Calculated properties

compound & method & remark & enthalpy barrier at 298 K with respect to the free reactants on the singlet potential energy surface [kJ/mol] \\
\hline
gas-phase conversion of RuOF₄ to RuO(SiCl₃)F₃ via silylation by SiHCl₃ with release of HF & ωB97M-V//ωB97X-D3(BJ) & not checked against measurements & 142.4 \\